According to transition-state theory on optB88-vdW//r2SCAN+rVV10 (no better than guessing on published processes), the initial uptake of bis(tert-butylimido)bis(dimethylamido)molybdenum after the inhibitor acetylacetone (enol) (100 Pa; a layer with a one-molecule gap in each cell wherever it stays) on bare Mo(110) against amorphous Si$_3$N$_4$ having 4.3 NH$_2$ and 4.3 NH sites per nm² (precursor at 10 Pa) (remark: r2SCAN+rVV10 missed its lab check on sticking probabilities; first steps on ideal surfaces, not a film's selectivity; one patch of a glass that a learned potential made; the limits are for a further step that takes 1 s or no time; the slab has a lower form; this approach missed its lab check on selectivity; uptake on Mo(110) may be too low) has a lower bound on log10(r$_{uptake}$ on Mo(110) / r$_{uptake}$ on Si$_3$N$_4$) at 350 °C of 8.0 and an upper estimate of log10 of the uptake rate on Mo(110) relative to Si$_3$N$_4$ at 350 °C of 10.0.